PET-OMat-S (machine-learned potential) gives U2Cu4Sb5 (I4/mmm) a lowest optical phonon at the zone centre (negative if imaginary) of -40.34 cm⁻¹. EAM (force field) gives CoNi₃Cu₂ (P3m1) a lowest optical phonon at the zone centre (negative if imaginary) of 65.80 cm⁻¹. PET-OMat-S+D3(BJ) (machine-learned potential) predicts that C₃H₉In (P4₂/n) (pressure: 4.5 GPa) has a lowest optical phonon at the zone centre (negative if imaginary) of -154.8 cm⁻¹. PET-MAD-S 1.6 (machine-learned potential) predicts that InGa4NAs4 (R3m) has a lowest optical phonon at the zone centre (negative if imaginary) of 40.99 cm⁻¹. DFT (PBEsol) gives Pt5Cu3 (Cmmm) a lowest optical phonon at the zone centre (negative if imaginary) of 60.75 cm⁻¹. SG4 predicts that TaCu₂ (I4/mmm) has a lowest optical phonon at the zone centre (negative if imaginary) of 142.0 cm⁻¹. hybrid DFT (HSE06) gives TiV₄Nb (F-43m) a lowest optical phonon at the zone centre (negative if imaginary) of -93.92 cm⁻¹. DFT (PBEsol) gives HfMnRhFe (F-43m) a lowest optical phonon at the zone centre (negative if imaginary) of 172.0 cm⁻¹.